Q: What does DFT-HSE06 give for a Si atom (bonded to 3 Si at 2.30 to 2.44 Å; 0.0 Å from the defect's centre; 1.4 Å into the Si from the interface) at a Si dangling bond (backed by three Si, a model of the Pb1 centre) (charge +1; 1.4 Å into the Si from the interface) in a stack of SiO2 on Si(001) (model 2) (remark: one small model of the interface)?
A: The ground-state IAO charge of Si is 0.15 e.

Q: What does B2GP-PLYP-D3(BJ)//ωB97X-D3(BJ) give for the gas-phase ion-pair formation e⁻ + NHSiMe3 → SiMe3⁺ + NH⁻ + e⁻ (parent molecule: trimethylsilylaminyl radical) (remark: not checked against measurements)?
A: The 0 K thermochemical threshold energy is 9.78 eV.